Task: estimate the rev-vdW-DF2 result for the (110) surface plane of monoclinic In2O3 (indium oxide) (No. 12) (d_slab = 12.7 Å).
Answer: ionization energy 6.28 eV
When In2O3 (Ia-3) is measured, the ionisation energy is 8.15 eV.

Q: What does rev-vdW-DF2 give for CrNbSe4 (P2/m)?
A: The lattice constant a is 5.919 Å, the lattice constant b is 3.479 Å, the lattice constant c is 6.148 Å, the density is 6.043 g/cm³, the mean distance to the nearest neighbour is 2.519 Å and the β of the conventional cell is 90.44 °.

Q: What does HSE06@PBE give for the (010) surface plane of orthorhombic ordered Si0.5Ge0.5 (No. 25) (hydrogen-terminated film, 13.9 Å thick)?
A: The calculated band gap is 1.56 eV.
Experimentally, Si0.5Ge0.5 (alloy, amorphous) has an optical gap of 1.43 eV (film, hydrogenated a-Si,Ge:H, about 50 at.% Ge, magnetron sputtered, Tauc plot).

Task: estimate the MACE-MPA-0 (machine-learned potential) result for the (001) surface plane of B1 magnesium sulfide (d_slab = 7.8 Å).
Answer: surface energy 0.39 J/m2

Task: estimate the DFT (LDA) result for YScAlN3 (P2/m) (remark: doubtful: it includes the strain energy of another functional's geometry).
Answer: energy of formation -1.82 eV/atom

Task: estimate the DFT-r2SCAN result for monoclinic Y2TaSbO8 (No. 3) (remark: doubtful: it includes the strain energy of another functional's geometry).
Answer: energy of mixing from YTaO4 and YSbO4 in the P2/c structure -0.991 meV/atom

Q: What does optB88-vdW give for Ti4Ge2Ni3Si3 (C2) (remark: doubtful: it includes the strain energy of another functional's geometry)?
A: The energy of formation is -0.31 eV/atom.

Task: estimate the DFT-PBE result for the (100) surface plane of monoclinic Ag3In (No. 12) (d_slab = 10.1 Å).
Answer: mean distance to the nearest neighbour 2.919 Å, distance between the film's outermost nuclei 8.174 Å and shortest distance between two atoms 2.883 Å

Q: What does DFT-r2SCAN give for monoclinic AlIn3Ga2P2Sb4 (No. 5)?
A: The mean distance from In to its 4 nearest neighbours is 2.699 Å and the mean distance from Al to its 4 nearest neighbours is 2.544 Å.

Q: What does DFT-PBEsol give for the (100) surface plane of orthorhombic TiSi (titanium monosilicide) (No. 65) (d_slab = 9.0 Å)?
A: The mean distance to the nearest neighbour is 2.618 Å, the distance between the film's outermost nuclei is 7.314 Å and the shortest distance between two atoms is 2.589 Å.

Q: What does DFT (LDA) give for an atomically thin sheet of monoclinic SnBeS2 (No. 8) (layer number N = 1) (remark: doubtful)?
A: The electron affinity is 4.64 eV.

Q: What does r²SCAN+D4 give for Al3InSb4 (Pm-3m) (remark: doubtful)?
A: The density of states within about 0.4 eV of the Fermi level is 0.478 states/eV per atom.